Simulation summary

formula & case & method & remark & smallest bond length d(O–Al) [Å] & maximum O–Al bond length [Å] \\
\hline
bare α-Al$_2$O$_3$ (0001) substrate & surface O atom (bonded to 5 Al; 2.1 Å below the adsorbate-free surface's top heavy atom; one of 3 alike) beside the adsorbed product of the step SiMe2(NMe2)2 → SiMe2(NMe2)* + NMe2*, θ = 0.73 nm⁻² & r²SCAN+rVV10 & the product may have lower forms & 1.88 & 2.26 \\